Task: estimate the DFT-HSE06 result for Ge on Si's site in 4H-SiC (P63mc) (on the 2b site with 4 C neighbours at a mean 1.89 Å).
Answer: distance from the Ge atom to its nearest neighbour, C (charge 0) 1.95 Å and displacement of the Ge atom from the lattice site (charge 0) 0.00 Å